Computed values

Ru2ZrY (P4/mmm)
functional: r2SCAN
interband imaginary permittivity ε″ at 0.5 eV: 21
interband imaginary permittivity ε″ at 0.75 eV: 17
interband imaginary permittivity ε″ at 1 eV: 9.3
interband imaginary permittivity ε″ at 1.25 eV: 18
interband imaginary permittivity ε″ at 1.5 eV: 23
interband imaginary permittivity ε″ at 2 eV: 17

GaPdSr2N (P2_1/m)
functional: r2SCAN
rigidity modulus: 17.3 GPa
tensile modulus: 46.4 GPa
Poisson's ratio ν: 0.34
calculated density: 5.28 g/cm^3
bulk modulus: 47.3 GPa
Ranganathan–Ostoja-Starzewski anisotropy index: 0.93